## NbVO5 in Pmn21, No. 31
DFT-r2SCAN results
static permittivity: 40.1